Formula; Space group; Method; Remark; Result
Pt(001) on TeO2(101) (paratellurite structure); -; r2SCAN+rVV10; -; interfacial distance 2.03 Å
Pm-3m YbIn(111) on Pm-3m NbRh3(111), fit 2; -; r2SCAN+rVV10; -; "work of separation (WoS) 3.32 J/m²; minimum distance across the interface d_min 2.68 Å; contact potential difference V_CPD -0.908 eV"
BiGaO3(001) [Pcca]/ZrO2(100) [P42/nmc] heterojunction; -; r2SCAN+rVV10 with HSE06 band edges; -; "VBO (film − the substrate) 0.497 eV; CBO (film − the substrate) -2.25 eV"
P42/mnm MgF2(101) on Fm-3m NaF(100), fit 2; -; r2SCAN+rVV10; -; "work of separation (WoS) 0.364 J/m²; minimum distance across the interface d_min 2.03 Å; interface dipole 1.91 eV"
TiAl(101)/YAlO3(100); -; r2SCAN+rVV10 with HSE06 band edges; -; Ec − EF at the interface 2.67 eV
Fm-3m LiH(100) on P-43m Cu3NbS4(100); -; r2SCAN+rVV10; -; minimum distance across the interface d_min 1.55 Å
SrCl2(110) [Fm-3m]/ZrO2(110) [Fm-3m] heterojunction, fit 2; -; r2SCAN+rVV10 with HSE06 band edges; -; "VBO (film − the substrate) -0.872 eV; CBO (film − the substrate) 0.780 eV"
P4mm BaTiO3(100) on Pm-3m SrZrO3(100); -; r2SCAN+rVV10 with HSE06 band edges; -; "VBO (film − the substrate) 0.0938 eV; CBO (film − the substrate) -1.47 eV"
Fm-3m Co2FeAl(110) on Pnma CaTiO3(001); -; r2SCAN+rVV10; -; "minimum distance across the interface d_min 1.91 Å; interface dipole 1.14 eV"
SrZnO2(101) [Pnma]/InSb(100) [F-43m] heterojunction; -; r2SCAN+rVV10 with HSE06 band edges; -; VBO (film − the substrate) -2.58 eV
AlxGa1−xN (x = 0.5)/AlN heterojunction, strained to AlN (0001); -; HSE06 + spin-orbit coupling; this method failed a lab check: barrier for holes; VBO (first layer − the second layer) 0.451 eV
HfPbO4; I41/a, #88; DFT (r2SCAN); -; enthalpy of formation -2.33 eV atom⁻¹